First-principles data

Within HSE, scheelite-type CaMoO4 (space group I41/a) (+2.25% shear strain between [110] and [001]) is found to have an average nearest-neighbor distance of 1.876 angstrom, a shortest Mo–X distance (X in the first shell) of 1.763 angstrom and a distance from Mo to its farthest first-shell neighbor of 1.767 angstrom. Mg₂MnCdSeTe₃ (space group Pm) (constrained to the Mg₂CdHgSeTe₃ lattice) was studied in HSE, where its hole effective mass (harmonic mean over directions) equals 0.422 m_0 and its maximum spin magnetic moment on a single atom equals 4.525 Bohr magnetons.